Computed values

hydroxylated m-HfO2(-111) (2.3 terminal OH/nm², 2.3 bridging OH/nm²), reaction C3H9OSi* + H* → C3H10OSi at a full inhibitor layer of (dimethylamino)trimethylsilane (bound by SiMe3(NMe2) + H* → SiC3H9* + C2H7N; 3.1 per nm²), supercell area of 1.31 nm²; transition-state theory on HSE06-D3(BJ)//r2SCAN+rVV10 (remark: r2SCAN+rVV10 missed its lab check on layers' densities and losses); Arrhenius activation energy for product desorption into the gas phase at 250 °C 1.27 eV; log10 of the desorption rate constant of the gaseous product in s⁻¹ at 250 °C 6.1
bare TiN(100) slab, reaction [C4H9S]* + MoO2(acac)2 → acac* + [C4H9S]MoO2(acac) (MoO2(acac)2 = bis(acetylacetonato)dioxomolybdenum) at a full inhibitor layer of butanethiol (bound by BuSH → C4H9S* + ½ H2; 5.6 per nm²), less one molecule per cell,, cell footprint 1.78 nm², gas pressure set to 10 Pa; transition-state theory on rev-vdW-DF2//r2SCAN+rVV10 (remark: not checked against measurements; a higher saddle may lie on the way; a structure isn't fully relaxed; from a constrained structure, not a true saddle; its electronic state is in doubt; the reference layer relaxed to a lower form; with estimated vibrations); Arrhenius activation energy for reaction from the adsorbed state (250 °C) 3.59 eV; log10 of the rate constant from the adsorbed state in s⁻¹ at 250 °C -24.2
methylated amorphous SiO2 (a model of SiOCH), with 2.8 Si-CH3 and 1.4 OH per nm², reaction O-H* + Ru(acac)3 → O-Ru(acac)2* + Hacac (Ru(acac)3 = tris(acetylacetonato)ruthenium) at a full inhibitor layer of (dimethylamino)trimethylsilane (bound by SiMe3(NMe2) + H* → SiC3H9* + C2H7N; 0.7 per nm²), 1.45 nm² cell, gas at 10 Pa; transition-state theory on HSE06-D3(BJ)//r2SCAN+rVV10 (remark: not checked against measurements; an unconfirmed saddle; one patch of a glass that a learned potential made; the slab may have a lower form; with estimated vibrations); log10 of the reactive sticking coefficient at 250 °C -14.9
bare W(110) surface, MoCl5 adsorbed on a full inhibitor layer of CF3C2H4SH (bound by CF3C2H4SH → C3H4SF3* + ½ H2; 6.1 per nm²), supercell area of 1.48 nm²; optB88-vdW//r2SCAN+rVV10 (remark: not checked against measurements); molecular E_ads, negative for exothermic adsorption -0.46 eV
bare Cu(111) surface, reaction Ru(EtCp)2 → C14H17Ru* + H* (by C-H scission; Ru(EtCp)2 = bis(ethylcyclopentadienyl)ruthenium) at a full inhibitor layer of butyltrihydroxysilane (bound by Si(nBu)(OH)3 → SiC4H11O3* + ½ H2; 5.4 per nm²), less one molecule per cell,, cell footprint 1.48 nm², gas pressure set to 10 Pa; transition-state theory on optB88-vdW//r2SCAN+rVV10 (remark: not checked against measurements; a higher saddle may lie on the way; an unconfirmed saddle; assumes that the H is carried off; the inhibitors move aside, over an unknown barrier; the reference layer relaxed to a lower form; with estimated vibrations); log10 of the site-normalized net reaction rate in s⁻¹ at 150 °C, with competing channels neglected -26.5; log10 of the site-normalized net reaction rate in s⁻¹ at 250 °C, with competing channels neglected -21.5; log10 of the site-normalized net reaction rate in s⁻¹ at 350 °C, with competing channels neglected -18.1
bare Ru(0001), reaction HfCl4 → HfCl3* + Cl* at a full inhibitor layer of 1,3-diisopropylimidazol-2-ylidene (bound by IiPr → C9H15N2* + ½ H2; 1.9 per nm²), 1.57 nm² cell; r2SCAN+rVV10 (remark: not checked against measurements; an unconfirmed saddle; the inhibitors move aside, over an unknown barrier); transition-state energy relative to the separated reactants 0.66 eV; activation barrier relative to the adsorbed state 1.16 eV; shift of the transition-state energy by the inhibitor, inhibited less uninhibited surface, each at its best site 3.48 eV